Simulation summary

gaseous AlMe(NHtBu)⁻, anion of: (tert-butylamido)(methyl)aluminium by ωB97M-V//ωB97X-D3(BJ) => ground state multiplicity M 1
gaseous AlH(NHtBu)⁻, anion of: (tert-butylamido)hydridoaluminium by ωB97M-V//ωB97X-D3(BJ) => ground state multiplicity M 1